First-principles data

With DFT-r2SCAN, we obtain for Nb5Cu4Ge4 (I4/m) an optical dielectric constant (real part, 633 nm) of 3.8 and an imaginary part of the dielectric function at 633 nm of 20. With DFT-r2SCAN, we obtain for monoclinic ZrNbCo2 (P21/m, No. 11) an average Bader volume per Zr atom of 14.1 Å³, an average Bader volume per Nb atom of 14.8 Å³ and an average Bader volume per Co atom of 16.2 Å³.